DFT results

DFT-r2SCAN gives LaScO in P4/nmm (on the lattice of LaAlO) a C<sub>33</sub> of 134.3 GPa, a C<sub>44</sub> of 12.87 GPa, a Poisson's ratio (Voigt–Reuss–Hill average) of 0.366, a speed of sound (longitudinal, polycrystalline) of 4.776 km/s, a transverse acoustic velocity v<sub>T</sub> in polycrystalline form of 2.195 km/s and a θ<sub>D</sub>^el of 260.6 K.
SCAN predicts that hexagonal Fe<sub>2</sub>GaC in P6<sub>3</sub>/mmc (remark: not the ground state) has a computed E<sub>g</sub> of 0.00 eV.